First-principles data

## NiO$_9$Se$_3$Sr$_2$ (space group P$\bar{1}$, No. 2)
r2SCAN+U results
electron effective mass m$_e$* (7° off the b-axis): 3.2 mₑ
m$_e$* at 21° from [111]: 6.5 mₑ

## C$_5$H$_6$Br$_2$N$_2$O$_2$ (space group Pnma, No. 62)
DFT-HSE06 results
calculated E$_g$: 4.29 eV

## O$_3$PuV (space group P2$_1$/c, No. 14)
r2SCAN+U results
E above hull: 0.0 meV/atom
mass per unit volume: 9.63 g/cm³
observed: O3PuV (perovskite, Pnma): density 9.465 g/cm³ (from unit-cell volume)

## Pd3Au7 (space group C2/m)
DFT-r2SCAN results
N(E$_F$) including spin-orbit coupling: 0.30 per eV per atom